HSE06 on r2SCAN+rVV10 geometries predicts that tetragonal P42/nmc Hf0.5Zr0.5O2 with Sc substituting 12.5% of the cation sites and charge-compensating vacancies on 3.12% of the O sites (on a (001) polar-phase template at -2% epitaxial strain, in its own energetically favored orientation, one Hf14Zr14Sc4O62 quasirandom configuration) (remark: the same calculation in r2SCAN+rVV10 missed its lab check; the polar phase is strongly distorted) has an energy relative to the polar Pca21 film of -7.0 meV per formula unit. r²SCAN predicts that Ti-doped m-ZrO2 (P21/c), 12.5 cat% Ti (on a (001) polar-phase template at 0% epitaxial strain, in its own energetically favored orientation, one Zr28Ti4O64 quasirandom configuration) (remark: not checked against measurements) has an energy relative to the polar Pca21 film of -38.0 meV per formula unit. r²SCAN gives Ti-doped polar orthorhombic Hf0.5Zr0.5O2 (Pca2₁) with Ti on 12.5% of cation sites (on a (111) polar-phase template at 0% epitaxial strain, in its own energetically favored orientation, one Hf14Zr14Ti4O64 quasirandom configuration) (remark: not checked against measurements) an energy relative to the polar Pca21 film of 0.0 meV per formula unit. LDA predicts that defective monoclinic HfO2 (P21/c) containing non-charge-compensated O vacancies, 3.12% of O sites (Hf32O62 supercell in its lowest-energy orientation, clamped to the +2% biaxially strained (001) plane of the polar phase) (remark: not checked against measurements) has an energy relative to the polar Pca21 film of -72.3 meV per formula unit. HSE06 on r2SCAN+rVV10 geometries gives the non-polar Pbcn phase of HfO2 with 6.25% of the cations replaced by La and 1.56% of the O sites vacant for charge compensation (on a (001) polar-phase template at -2% epitaxial strain, in its own energetically favored orientation, one Hf30La2O63 quasirandom configuration) (remark: not checked against measurements) an energy relative to the polar Pca21 film of -21.0 meV per formula unit. r2SCAN+rVV10 predicts that Ti-doped m-HfO2 (P21/c), 6.25 cat% Ti (on a (111) polar-phase template at -2% epitaxial strain, in its own energetically favored orientation, one Hf30Ti2O64 quasirandom configuration) (remark: not checked against measurements; the monoclinic phase is strongly distorted) has an energy relative to the polar Pca21 film of -0.5 meV per formula unit. LDA gives tetragonal P42/nmc HfO2 with Gd substituting 6.25% of the cation sites and charge-compensating vacancies on 1.56% of the O sites (on a (001) polar-phase template at -2% epitaxial strain, in its own energetically favored orientation, one Hf30Gd2O63 quasirandom configuration) (remark: the same calculation in r2SCAN+rVV10 missed its lab check) an energy relative to the polar Pca21 film of 15.9 meV per formula unit. HSE06 on r2SCAN+rVV10 geometries gives ZrO2:Er (6.25 cat%) in the monoclinic P21/c phase with compensating V_O on 1.56% of sites (on a (001) polar-phase template at 0% epitaxial strain, in its own energetically favored orientation, one Zr30Er2O63 quasirandom configuration) (remark: not checked against measurements) an energy relative to the polar Pca21 film of -44.6 meV per formula unit. LDA predicts that Hf0.5Zr0.5O2 (polar orthorhombic Pca2₁) doped with Lu on 6.25% of the cation sublattice and charge-balanced by vacancies on 1.56% of O sites (on a (111) polar-phase template at +2% epitaxial strain, in its own energetically favored orientation, one Hf15Zr15Lu2O63 quasirandom configuration) (remark: not checked against measurements) has an energy relative to the polar Pca21 film of 0.0 meV per formula unit. LDA predicts that Hf0.5Zr0.5O2 (polar orthorhombic Pca2₁) doped with Gd on 12.5% of the cation sublattice and charge-balanced by vacancies on 3.12% of O sites (on a (001) polar-phase template at 0% epitaxial strain, in its own energetically favored orientation, one Hf14Zr14Gd4O62 quasirandom configuration) (remark: not checked against measurements) has an energy relative to the polar Pca21 film of 0.0 meV per formula unit. r²SCAN predicts that tetragonal-phase ZrO2 (P42/nmc) with substitutional nitrogen on 3.12% of the anion sublattice and 1.56% of oxygen sites left empty as compensating vacancies (Zr32O61N2 supercell in its lowest-energy orientation, clamped to the -2% biaxially strained (111) plane of the polar phase) (remark: the same calculation in r2SCAN+rVV10 missed its lab check) has an energy relative to the polar Pca21 film of -3.9 meV per formula unit. GGA-PBEsol predicts that Hf0.5Zr0.5O2:Be (3.12 cat%) in the monoclinic P21/c phase with compensating V_O on 1.56% of sites (on a (001) polar-phase template at +2% epitaxial strain, in its own energetically favored orientation, one Zr16Hf15BeO63 quasirandom configuration) (remark: not checked against measurements) has an energy relative to the polar Pca21 film of -86.1 meV per formula unit. LDA predicts that Ce-doped polar orthorhombic ZrO2 (Pca2₁) with Ce on 12.5% of cation sites (on a (111) polar-phase template at -2% epitaxial strain, in its own energetically favored orientation, one Zr28Ce4O64 quasirandom configuration) (remark: not checked against measurements) has an energy relative to the polar Pca21 film of -0.4 meV per formula unit. LDA gives tetragonal P42/nmc HfO2 with Y substituting 12.5% of the cation sites and charge-compensating vacancies on 3.12% of the O sites (on a (111) polar-phase template at +2% epitaxial strain, in its own energetically favored orientation, one Hf28Y4O62 quasirandom configuration) (remark: the same calculation in r2SCAN+rVV10 missed its lab check; the tetragonal cell is distorted, and is tetragonal only on average) an energy relative to the polar Pca21 film of -19.0 meV per formula unit. r2SCAN+rVV10 predicts that o-ZrO2 (Pca2₁, polar) with 3.12% of O sites vacant and uncompensated (Zr32O62 supercell in its lowest-energy orientation, clamped to the -2% biaxially strained (111) plane of the polar phase) (remark: not checked against measurements) has an energy relative to the polar Pca21 film of 0.0 meV per formula unit. LDA predicts that ZrO2 (polar orthorhombic Pca2₁) doped with Ba on 6.25% of the cation sublattice and charge-balanced by vacancies on 3.12% of O sites (on a (111) polar-phase template at +2% epitaxial strain, in its own energetically favored orientation, one Zr30Ba2O62 quasirandom configuration) (remark: not checked against measurements; the polar phase is strongly distorted; the best-oriented polar phase is strongly distorted) has an energy relative to the polar Pca21 film of 0.0 meV per formula unit.